Simulation summary

| compound | space group | method | lightness in the CIE L*a*b* color space | redness (a*) | colour coordinate b* | C* (CIELAB color) |
|---|---|---|---|---|---|---|
| Ru4La3P4 | Immm | r2SCAN meta-GGA | 76 | -3 | 3 | 4 |
| RhAs3 | Im-3 | r2SCAN meta-GGA | 76 | 0.00 | -3 | 3 |
| FeGdSi | P4/nmm | r2SCAN meta-GGA | 73 | 1 | 3 | 4 |
| NiBa2 | P42/mnm | r2SCAN meta-GGA | 79 | 1 | 3 | 3 |
| ZrInAuTe3 | Cmcm | r2SCAN+rVV10 | 75 | 1 | 0.00 | 1 |
| Ga2Zn2Ba | P4/nmm | r2SCAN meta-GGA | 77 | -1 | 0.00 | 1 |
| GaIrRhNb | I-4m2 | r2SCAN meta-GGA | 78 | 0.00 | -3 | 3 |
| MgGa | Pmma | r2SCAN meta-GGA | 92 | 2 | 9 | 9 |
| AlInZrSc | P4mm | r2SCAN meta-GGA | 74 | 1 | -1 | 2 |
| GaInPd4La2 | P-3m1 | r2SCAN meta-GGA | 69 | 11 | 2 | 11 |
| RhCaGe2 | Immm | r2SCAN meta-GGA | 75 | 0.00 | 5 | 5 |
| SrAu | Cmcm | r2SCAN meta-GGA | 72 | 10 | 13 | 17 |